Relaxed structures from a DFT study of a Ga vacancy near the interface of Al2O3 on Ga-terminated GaAs(001)

They can include metastable forms and reference structures, such as a clean host or a free molecule. Learned potentials proposed many of the starting structures, and made any amorphous part.

A periodic cell (Al56As48Ga55H2O95, charge -3), relaxed in r2SCAN:
256
Lattice="11.3358 0 0 0 11.3358 0 -0.0466 0.1965 31.2178" pbc="T T T"
Ga 8.665 8.695 0.163
Ga 2.573 8.82 0.236
Ga 8.163 2.745 0.272
O 1.713 4.061 0.25
Ga 5.799 5.499 0.33
Ga 0.132 11.252 0.321
Ga 5.267 0.468 0.499
Ga 2.856 2.898 0.998
As 9.818 4.288 1.382
As 1.263 7.148 1.472
As 7.069 7.258 1.488
As 4.103 10.049 1.706
As 9.895 10.051 1.74
As 1.336 1.32 1.925
As 6.964 1.454 1.879
As 4.368 4.436 1.956
Ga 8.463 5.728 2.937
Ga 11.217 2.953 3.01
Ga 5.61 8.595 3.016
Ga 2.697 5.838 3.057
Ga 11.296 8.523 3.067
Ga 8.446 0.031 3.212
Ga 5.695 2.956 3.348
Ga 2.784 11.333 3.315
As 9.842 1.548 4.512
As 1.329 4.337 4.452
As 9.853 7.109 4.453
As 4.167 7.219 4.468
As 6.997 9.94 4.536
As 4.201 1.493 4.623
As 7.135 4.419 4.577
As 1.322 9.907 4.594
Ga 11.251 0.08 5.94
Ga 11.274 5.732 5.933
Ga 5.594 5.793 5.924
Ga 8.44 8.515 5.938
Ga 5.618 0.054 6.012
Ga 2.735 2.934 5.966
Ga 8.47 2.929 6.002
Ga 2.787 8.561 6.005
As 4.188 4.357 7.329
As 9.843 9.976 7.328
As 1.333 1.483 7.362
As 7.039 1.494 7.374
As 9.884 4.329 7.387
As 1.359 7.135 7.367
As 7.009 7.153 7.381
As 4.188 9.983 7.404
Ga 2.75 0.066 8.823
Ga 5.588 2.916 8.78
Ga 11.261 2.889 8.821
Ga 8.433 5.717 8.816
Ga 2.8 5.759 8.814
Ga 5.609 8.575 8.849
Ga 11.28 8.582 8.791
Ga 8.436 11.374 8.799
As 9.842 1.45 10.214
As 4.186 1.492 10.177
As 1.367 4.318 10.165
As 7.006 4.297 10.212
As 4.185 7.171 10.248
As 9.85 7.168 10.176
As 1.35 9.973 10.239
As 7.033 9.996 10.222
Ga 2.748 2.889 11.598
Ga 11.299 5.757 11.578
Ga 8.382 2.825 11.658
Ga 5.684 5.803 11.681
Ga 8.384 8.491 11.67
Ga 5.53 11.357 11.656
Ga 11.259 11.389 11.683
Ga 2.838 8.651 11.757
As 4.147 4.328 12.947
As 9.888 4.284 12.921
As 1.355 7.111 13.05
As 6.965 1.413 13.106
As 1.363 1.498 13.057
As 6.896 7.303 13.149
As 9.828 9.944 13.058
As 4.386 9.892 13.17
Ga 8.429 5.759 14.178
Ga 5.473 2.924 14.418
Ga 11.251 2.945 14.444
Ga 2.915 11.397 14.361
Ga 2.807 5.684 14.501
Ga 11.304 8.569 14.483
Ga 8.358 11.24 14.572
As 6.978 4.424 15.598
As 4.248 7.257 15.579
As 9.842 1.46 15.792
As 9.791 7.046 15.779
As 1.599 9.919 15.778
As 1.329 4.293 15.945
As 4.097 1.577 15.979
As 6.962 9.856 16.021
Ga 0.208 0.147 16.936
Ga 8.147 2.822 16.892
Ga 5.617 5.906 17.017
Ga 5.797 0.278 17.202
Ga 0.087 5.981 17.254
Ga 2.842 8.12 17.306
Ga 8.26 8.18 17.324
Ga 2.354 2.675 17.542
O 6.883 1.763 17.933
O 6.701 7.242 17.933
O 1.012 7.586 17.875
H 4.992 4.93 18.128
O 1.24 1.244 18.173
O 11.089 10.445 18.418
O 8.605 3.655 18.467
O 4.201 8.296 18.681
O 4.685 11.063 18.652
O 9.602 8.025 18.801
Al -0.01 8.741 18.784
O 11.164 5.074 18.881
O 2.748 3.778 19.062
O 2.053 9.982 19.442
Al 7.464 2.432 19.513
Al 5.938 7.714 19.521
Al 1.013 11.371 19.559
Al 9.908 3.889 19.679
Al 3.715 9.626 19.762
Al 5.208 0.556 20.049
Al 1.265 4.719 19.992
Al 4.359 3.761 20.055
O 6.285 3.766 20.112
O 6.901 0.673 20.328
O 0.247 3.156 20.329
O 1.959 6.459 20.293
O 7.501 6.996 20.338
O 9.041 2.317 20.361
O 5.215 6.248 20.374
Al 9.045 7.716 20.493
O 6.112 9.288 20.512
O 4.36 2.031 20.615
O 0.014 8.54 20.597
Al 7.032 5.345 20.757
O 10.878 11.31 20.785
O 8.967 4.925 20.864
O 1.816 0.948 21.027
Al 3.591 6.599 20.997
O 8.808 9.38 21.096
O 3.743 8.394 21.206
Al 7.381 10.468 21.219
O 4.226 10.883 21.192
O 3.413 4.639 21.291
Al 9.717 1.146 21.367
Al 0.659 7.036 21.397
O 0.296 5.273 21.618
Al 10.468 9.793 21.565
Al 0.881 2.279 21.678
Al 3.39 1.059 21.765
O 9.917 7.147 22.067
Al 5.009 9.28 22.171
O 8.568 0.249 22.254
Al 9.953 5.285 22.352
O 6.758 5.255 22.536
O 10.758 1.867 22.635
O 2.122 2.852 22.816
O 3.568 6.496 22.933
O 6.475 10.335 22.86
Al 3.056 4.501 23.023
O 1.089 7.669 23.013
O 6.011 7.893 23.054
O 6.683 2.137 23.257
O 9.019 3.883 23.332
Al 5.41 6.201 23.334
O 10.782 9.706 23.315
O 3.979 0.881 23.438
Al 7.228 3.834 23.485
O 3.724 9.42 23.609
O 4.675 4.33 23.682
Al 2.701 7.9 23.735
Al 7.646 0.368 23.754
Al 10.672 7.62 23.789
Al 9.837 2.487 24.009
O 10.649 5.83 24.011
Al 7.11 8.903 24.069
O 1.497 0.738 24.261
Al 5.327 1.675 24.251
Al 0.381 10.72 24.455
Al 3.078 10.911 24.451
Al 1.547 2.627 24.591
O 2.066 4.482 24.567
O 8.234 10.216 24.589
O 8.773 7.827 24.685
O 8.758 1.418 24.85
O 11.165 3.107 24.971
O 1.75 9.762 25.044
O 5.313 6.291 25.098
O 6.404 0.529 25.204
O 6.848 4.227 25.162
Al 5.037 4.462 25.447
Al 10.89 4.83 25.386
O 2.358 7.221 25.455
Al 9.488 9.396 25.478
O 4.712 2.651 25.562
O 11.029 8.177 25.554
O 6.11 8.977 25.632
O 10.604 10.801 25.811
O 3.977 11.407 25.939
Al 2.268 5.499 26.007
Al 1.347 8.491 26.198
O 9.414 5.145 26.334
Al 5.869 7.353 26.344
Al 7.785 1.173 26.408
O 2.036 2.327 26.366
Al 5.641 10.55 26.358
Al 8.981 7.123 26.483
Al 3.702 1.737 26.606
Al 7.63 4.589 26.709
O 3.761 4.888 26.673
O 0.644 5.263 26.735
O 7.36 6.528 26.828
O 7.928 2.797 27.053
O 8.896 8.936 27.09
Al 10.536 11.095 27.538
O 6.678 0.175 27.609
O 4.626 7.251 27.595
O 2.085 9.022 27.747
O 9.077 0.695 27.803
Al 0.868 2.31 27.755
O 6.062 4.547 27.791
O 4.828 9.857 27.845
O 0.701 0.566 28.006
O 10.684 3.174 27.988
O 9.961 6.935 27.986
Al 10.422 5.195 28.083
O 4.349 1.691 28.226
Al 4.521 5.555 28.273
Al 9.025 2.664 28.433
Al 3.744 8.556 28.382
O 11.01 9.717 28.511
O 8.643 4.531 28.749
Al 9.661 8.56 28.758
Al 4.836 11.33 28.77
Al 1.421 10.36 28.91
O 1.862 2.845 29.11
O 3.071 5.373 29.168
Al 7.699 11.465 29.211
Al 6.966 4.872 29.285
O 3.019 11.299 29.284
Al 3.132 1.724 29.538
O 0.117 5.36 29.572
O 5.709 6.053 29.732
O 8.423 9.847 29.706
Al 1.722 4.575 29.8
O 8.293 1.854 29.878
O 3.511 8.488 30.06
O 6.014 11.458 30.083
H 10.786 0.955 30.396
O 9.785 7.729 30.459
O 1.176 10.143 30.696
O 6.898 4.213 30.91
O 3.937 1.969 31.059
Ga 10.862 6.261 31.14

A periodic cell (Al56As48Ga55H2O95, charge -2, net moment 1 μB), relaxed in r2SCAN:
256
Lattice="11.3358 0 0 0 11.3358 0 -0.0466 0.1965 31.2178" pbc="T T T"
O 1.731 4.07 0.243
Ga 8.664 8.687 0.167
Ga 2.571 8.811 0.238
Ga 8.162 2.735 0.274
Ga 5.793 5.493 0.334
Ga 0.13 11.244 0.322
Ga 5.263 0.459 0.499
Ga 2.858 2.894 0.994
As 9.817 4.278 1.387
As 1.262 7.139 1.476
As 7.066 7.25 1.491
As 4.101 10.04 1.708
As 9.895 10.043 1.743
As 1.336 1.318 1.921
As 6.963 1.443 1.88
As 4.368 4.427 1.963
Ga 8.461 5.72 2.937
Ga 11.216 2.945 3.013
Ga 5.607 8.586 3.019
Ga 2.694 5.828 3.059
Ga 11.294 8.515 3.068
Ga 8.445 0.021 3.213
Ga 5.696 2.945 3.348
Ga 2.781 11.328 3.312
As 9.842 1.538 4.517
As 1.328 4.328 4.458
As 9.851 7.101 4.456
As 4.165 7.207 4.475
As 6.995 9.932 4.54
As 4.2 1.485 4.625
As 7.135 4.409 4.58
As 1.321 9.901 4.595
Ga 11.251 0.071 5.941
Ga 11.272 5.724 5.932
Ga 5.593 5.778 5.925
Ga 8.438 8.506 5.937
Ga 5.617 0.047 6.011
Ga 2.735 2.925 5.965
Ga 8.47 2.921 6.002
Ga 2.784 8.555 6.004
As 4.191 4.339 7.339
As 9.841 9.968 7.332
As 1.334 1.474 7.365
As 7.039 1.485 7.379
As 9.883 4.321 7.39
As 1.356 7.128 7.37
As 7.006 7.143 7.382
As 4.187 9.977 7.406
Ga 2.752 0.059 8.821
Ga 5.588 2.895 8.791
Ga 11.262 2.879 8.817
Ga 8.429 5.707 8.809
Ga 2.803 5.752 8.806
Ga 5.609 8.569 8.841
Ga 11.274 8.573 8.788
Ga 8.438 11.369 8.799
As 9.846 1.442 10.22
As 4.196 1.46 10.203
As 1.374 4.308 10.158
As 7.005 4.29 10.216
As 4.184 7.169 10.246
As 9.839 7.161 10.177
As 1.344 9.97 10.235
As 7.036 9.983 10.222
Ga 2.755 2.883 11.588
Ga 11.294 5.741 11.551
Ga 8.381 2.816 11.652
Ga 5.699 5.818 11.667
Ga 8.382 8.492 11.672
Ga 2.833 8.654 11.736
Ga 5.545 11.312 11.682
Ga 11.266 11.385 11.685
As 4.169 4.329 12.932
As 9.893 4.277 12.91
As 1.326 7.127 13.023
As 6.972 1.399 13.113
As 1.379 1.495 13.057
As 9.837 9.938 13.067
As 6.894 7.311 13.161
As 4.363 9.855 13.202
Ga 8.466 5.789 14.149
Ga 5.479 2.914 14.407
Ga 11.252 2.934 14.424
Ga 2.723 5.638 14.391
Ga 2.946 11.424 14.37
Ga 11.286 8.553 14.505
Ga 8.363 11.222 14.577
As 7.015 4.428 15.534
As 9.85 1.458 15.785
As 9.789 7.034 15.818
As 1.585 9.957 15.759
As 1.312 4.288 15.945
As 4.127 1.595 15.989
As 3.842 6.987 16.024
As 6.93 9.865 16.028
Ga 0.223 0.186 16.95
Ga 8.215 2.881 16.875
Ga 5.692 5.796 17.03
Ga 5.875 0.345 17.21
Ga 0.121 5.985 17.293
Ga 8.174 8.153 17.302
Ga 2.402 2.709 17.553
Ga 2.629 8.555 17.649
O 6.968 1.812 17.91
O 0.879 7.674 17.911
O 6.691 7.139 17.954
H 5.104 4.732 18.073
O 1.288 1.241 18.179
O 8.711 3.694 18.45
O 11.165 10.421 18.432
O 4.316 8.387 18.648
O 4.796 11.21 18.687
Al 11.089 8.711 18.795
O 11.255 5.09 18.918
O 9.429 8.014 18.864
O 2.82 3.886 18.978
O 2.313 9.988 19.223
Al 7.555 2.461 19.49
Al 5.835 7.623 19.504
Al 1.123 11.3 19.527
Al 10.033 3.889 19.663
Al 4.013 9.761 19.755
Al 4.396 4.056 20.032
Al 5.231 0.79 20.075
O 6.403 3.79 20.104
Al 1.395 4.751 20.082
O 4.942 6.074 20.221
O 6.936 0.756 20.328
O 9.131 2.332 20.33
O 0.341 3.177 20.347
O 1.896 6.6 20.264
O 7.346 6.93 20.418
O 6.079 9.304 20.459
Al 8.889 7.703 20.561
O -0.007 8.609 20.584
O 4.366 2.231 20.664
Al 7.238 5.22 20.804
O 10.906 11.298 20.779
O 9.054 4.929 20.859
O 1.867 0.889 21.001
Al 3.48 6.71 21.011
O 8.747 9.378 21.126
O 3.811 8.463 21.167
Al 7.342 10.509 21.194
O 4.304 11.019 21.181
O 3.103 4.656 21.251
Al 9.744 1.14 21.353
Al 0.594 7.084 21.385
Al 10.419 9.81 21.578
Al 0.909 2.215 21.657
O 0.329 5.306 21.651
Al 3.413 1.18 21.79
O 9.896 7.15 22.051
O 8.581 0.257 22.238
Al 5.026 9.298 22.209
Al 10.008 5.279 22.378
O 6.77 5.226 22.531
O 10.782 1.853 22.625
O 2.159 2.765 22.815
O 6.481 10.342 22.848
O 3.552 6.553 22.898
Al 2.981 4.495 23.004
O 1.064 7.696 23.005
O 6.032 7.889 23.031
O 6.684 2.125 23.26
O 9.033 3.869 23.318
Al 5.394 6.2 23.304
O 10.754 9.698 23.323
O 3.986 0.872 23.451
Al 7.243 3.811 23.499
O 4.629 4.373 23.608
O 3.733 9.423 23.6
Al 7.661 0.36 23.75
Al 10.66 7.633 23.804
Al 2.667 7.927 23.762
Al 9.849 2.466 23.997
O 10.644 5.838 24.025
Al 7.13 8.884 24.071
O 1.492 0.707 24.277
Al 5.338 1.641 24.261
Al 3.081 10.909 24.446
O 2.035 4.46 24.55
Al 0.379 10.688 24.463
Al 1.544 2.59 24.597
O 8.241 10.207 24.581
O 8.77 7.821 24.679
O 8.765 1.408 24.843
O 11.163 3.094 24.964
O 1.76 9.713 25.014
O 5.298 6.292 25.065
O 6.417 0.515 25.208
O 6.817 4.218 25.153
Al 5.003 4.465 25.389
Al 10.874 4.815 25.392
O 4.683 2.657 25.518
O 2.337 7.198 25.454
Al 9.483 9.39 25.494
O 11.022 8.176 25.562
O 6.109 8.967 25.617
O 10.609 10.786 25.82
O 3.982 11.402 25.936
Al 2.25 5.477 26.003
Al 1.339 8.474 26.211
O 9.393 5.132 26.328
Al 5.854 7.342 26.326
Al 7.793 1.157 26.413
O 2.032 2.317 26.367
Al 5.645 10.535 26.363
Al 8.963 7.106 26.489
Al 3.705 1.738 26.599
O 3.759 4.877 26.641
Al 7.603 4.574 26.707
O 0.631 5.246 26.732
O 7.339 6.512 26.809
O 7.922 2.787 27.043
O 8.879 8.918 27.093
Al 10.54 11.09 27.548
O 4.619 7.238 27.581
O 6.682 11.496 27.609
O 2.086 9.018 27.744
O 9.078 0.688 27.798
Al 0.865 2.303 27.761
O 6.056 4.532 27.799
O 4.827 9.844 27.842
O 0.703 0.558 28.012
O 10.676 3.164 27.986
O 9.946 6.92 27.986
Al 10.405 5.18 28.093
O 4.351 1.684 28.217
Al 4.516 5.542 28.259
Al 9.016 2.656 28.431
Al 3.744 8.541 28.382
O 11.008 9.702 28.508
O 8.634 4.518 28.75
Al 9.656 8.549 28.762
Al 4.832 11.318 28.769
Al 1.424 10.351 28.915
O 1.862 2.839 29.11
O 3.045 5.377 29.121
Al 7.693 11.454 29.217
Al 6.956 4.859 29.293
O 3.021 11.294 29.282
Al 3.135 1.72 29.534
O 0.106 5.348 29.575
O 5.691 6.036 29.734
O 8.423 9.838 29.708
Al 1.717 4.574 29.791
O 8.285 1.844 29.875
O 3.505 8.481 30.058
O 6.009 11.447 30.082
H 10.777 0.943 30.396
O 9.783 7.719 30.462
O 1.176 10.136 30.698
O 6.898 4.208 30.92
O 3.939 1.964 31.056
Ga 10.859 6.251 31.145

A periodic cell (Al56As48Ga55H2O95, charge -1), relaxed in r2SCAN:
256
Lattice="11.3358 0 0 0 11.3358 0 -0.0466 0.1965 31.2178" pbc="T T T"
Ga 8.673 8.698 0.169
Ga 2.577 8.823 0.238
Ga 8.171 2.744 0.27
O 1.74 4.083 0.251
Ga 5.803 5.505 0.336
Ga 0.138 11.257 0.321
Ga 5.274 0.471 0.495
Ga 2.874 2.906 0.989
As 9.829 4.288 1.385
As 1.273 7.149 1.473
As 7.079 7.262 1.491
As 4.113 10.051 1.704
As 9.908 10.056 1.742
As 1.353 1.329 1.916
As 6.976 1.453 1.877
As 4.382 4.439 1.961
Ga 8.479 5.734 2.929
Ga 11.238 2.961 2.999
Ga 2.713 5.846 3.047
Ga 5.625 8.602 3.01
Ga 11.314 8.53 3.059
Ga 8.464 0.039 3.205
Ga 5.718 2.961 3.339
Ga 2.801 11.344 3.305
As 1.353 4.346 4.447
As 9.873 7.118 4.449
As 9.867 1.556 4.506
As 4.186 7.222 4.467
As 7.018 9.948 4.531
As 4.224 1.501 4.617
As 7.157 4.424 4.572
As 1.344 9.916 4.588
Ga 11.279 0.092 5.922
Ga 2.765 2.95 5.946
Ga 11.302 5.745 5.913
Ga 5.621 5.798 5.908
Ga 8.465 8.527 5.919
Ga 5.648 0.067 5.994
Ga 8.5 2.941 5.986
Ga 2.813 8.574 5.989
As 1.365 1.5 7.344
As 4.227 4.358 7.329
As 9.87 9.991 7.317
As 7.077 1.502 7.366
As 9.918 4.342 7.373
As 1.385 7.148 7.359
As 7.037 7.163 7.366
As 4.221 9.998 7.39
Ga 2.795 0.097 8.782
Ga 5.636 2.919 8.767
Ga 11.293 2.897 8.792
Ga 8.473 5.738 8.778
Ga 2.84 5.774 8.78
Ga 5.648 8.594 8.817
Ga 11.305 8.6 8.762
Ga 8.474 11.39 8.784
As 1.409 4.324 10.135
As 4.252 1.476 10.178
As 9.885 1.464 10.214
As 7.072 4.308 10.19
As 4.221 7.195 10.223
As 9.867 7.198 10.162
As 1.377 10.02 10.195
As 7.077 10.003 10.212
Ga 2.802 2.893 11.534
Ga -0.012 5.765 11.498
Ga 8.433 2.835 11.646
Ga 5.777 5.852 11.602
Ga 8.416 8.523 11.672
Ga 2.886 8.735 11.666
Ga 5.594 11.332 11.665
Ga 11.304 11.408 11.669
As 4.26 4.324 12.854
As 9.951 4.323 12.908
As 1.326 7.228 12.934
As 1.475 1.49 13.04
As 7.019 1.421 13.11
As 9.889 9.967 13.076
As 6.925 7.322 13.151
As 4.422 9.862 13.178
Ga 8.478 5.799 14.149
Ga 2.919 5.869 14.096
Ga 0.057 2.986 14.336
Ga 5.503 2.908 14.403
Ga 3.018 11.403 14.387
Ga 11.296 8.556 14.532
Ga 8.454 11.291 14.579
As 7.029 4.412 15.53
As 9.995 1.562 15.797
As 9.774 7.025 15.83
As 1.652 9.899 15.776
As 4.14 1.609 15.996
As 7.003 9.925 16.014
As 1.517 4.462 16.117
As 3.333 6.309 16.383
Ga 8.256 2.893 16.892
Ga 0.289 0.166 16.957
Ga 5.611 5.556 17.117
Ga 5.895 0.359 17.213
Ga 8.079 8.091 17.286
Ga 0.07 6.016 17.362
Ga 2.424 2.678 17.635
Ga 2.496 8.576 17.79
O 7.011 1.807 17.898
O 6.549 7.063 17.878
O 0.758 7.718 17.966
O 1.322 1.212 18.212
H 5.219 4.432 18.194
O 11.143 10.439 18.435
O 8.694 3.72 18.469
O 4.248 8.377 18.562
O 4.785 11.221 18.666
Al 10.953 8.744 18.819
O 9.315 8.018 18.864
O 2.804 3.872 19.03
O 11.226 5.087 18.955
O 2.302 9.975 19.255
Al 7.547 2.447 19.503
Al 5.764 7.573 19.469
Al 1.097 11.282 19.573
Al 10.018 3.877 19.688
Al 4.047 9.75 19.731
Al 4.387 4.058 20.046
Al 5.205 0.793 20.07
Al 1.372 4.746 20.122
O 6.412 3.754 20.163
O 4.865 6.037 20.153
O 6.912 0.751 20.313
O 9.133 2.309 20.316
O 1.86 6.606 20.266
O 0.33 3.166 20.367
O 7.287 6.886 20.375
O 6.044 9.293 20.375
Al 8.819 7.681 20.578
O 11.251 8.604 20.589
O 4.339 2.223 20.668
Al 7.244 5.186 20.827
O 10.879 11.27 20.794
O 9.044 4.915 20.878
O 1.841 0.872 21.029
Al 3.443 6.678 21.024
O 3.837 8.426 21.117
O 8.69 9.354 21.142
Al 7.3 10.498 21.175
O 4.289 11.005 21.162
O 3.076 4.667 21.277
Al 9.73 1.128 21.361
Al 0.551 7.086 21.385
Al 10.355 9.8 21.61
Al 0.893 2.209 21.684
O 0.305 5.305 21.663
Al 3.398 1.159 21.794
O 9.846 7.135 22.06
O 8.555 0.241 22.224
Al 4.994 9.275 22.213
Al 9.989 5.271 22.401
O 6.753 5.228 22.542
O 10.759 1.841 22.635
O 2.142 2.762 22.834
O 6.447 10.326 22.82
O 3.531 6.565 22.907
Al 2.958 4.488 23.03
O 1.029 7.696 23.001
O 6.014 7.879 23.019
O 6.664 2.117 23.258
O 9.013 3.86 23.325
Al 5.372 6.195 23.322
O 10.719 9.688 23.342
O 3.973 0.853 23.445
Al 7.221 3.803 23.508
O 4.612 4.381 23.617
O 3.695 9.412 23.573
Al 7.641 0.354 23.744
Al 10.628 7.625 23.821
Al 2.624 7.923 23.78
Al 9.832 2.461 24.01
O 10.631 5.831 24.035
Al 7.113 8.87 24.066
O 1.477 0.694 24.284
Al 5.319 1.627 24.263
Al 3.061 10.898 24.445
Al 0.362 10.677 24.471
Al 1.528 2.582 24.616
O 2.015 4.456 24.569
O 8.219 10.196 24.563
O 8.755 7.815 24.679
O 8.747 1.395 24.839
O 11.147 3.088 24.971
O 1.743 9.692 25.01
O 5.287 6.29 25.076
O 6.401 0.504 25.201
O 6.801 4.21 25.16
Al 4.991 4.458 25.401
Al 10.866 4.81 25.405
O 4.66 2.65 25.51
O 2.313 7.189 25.465
Al 9.459 9.39 25.495
O 11 8.168 25.574
O 6.092 8.961 25.609
O 10.59 10.783 25.824
O 3.967 11.392 25.93
Al 2.238 5.471 26.024
Al 1.317 8.466 26.228
O 9.383 5.131 26.332
Al 5.846 7.34 26.335
Al 7.78 1.153 26.415
O 2.019 2.309 26.377
Al 5.634 10.528 26.363
Al 8.955 7.103 26.497
Al 3.692 1.727 26.6
O 3.749 4.87 26.65
Al 7.595 4.572 26.712
O 0.618 5.241 26.747
O 7.331 6.508 26.813
O 7.917 2.784 27.04
O 8.862 8.916 27.094
O 4.61 7.236 27.584
Al 10.531 11.088 27.553
O 6.676 11.491 27.603
O 2.079 9.017 27.749
O 9.069 0.686 27.801
Al 0.857 2.3 27.776
O 6.047 4.528 27.803
O 4.819 9.841 27.841
O 0.694 0.554 28.017
O 10.67 3.162 27.992
O 9.935 6.919 27.994
Al 10.397 5.179 28.102
O 4.348 1.678 28.213
Al 4.509 5.541 28.266
Al 9.009 2.654 28.43
Al 3.737 8.539 28.385
O 11.003 9.697 28.505
O 8.626 4.516 28.748
Al 9.648 8.55 28.765
Al 4.826 11.314 28.772
Al 1.418 10.352 28.917
O 1.86 2.84 29.119
O 3.031 5.388 29.117
Al 7.691 11.455 29.215
Al 6.951 4.86 29.294
O 3.017 11.295 29.287
Al 3.137 1.722 29.536
O 0.099 5.347 29.582
O 5.685 6.036 29.736
O 8.423 9.841 29.711
Al 1.713 4.578 29.796
O 8.282 1.847 29.876
O 3.511 8.488 30.063
O 6.009 11.448 30.079
H 10.785 0.96 30.399
O 9.788 7.726 30.467
O 1.173 10.139 30.7
O 6.907 4.221 30.926
O 3.951 1.974 31.051
Ga 10.863 6.262 31.146
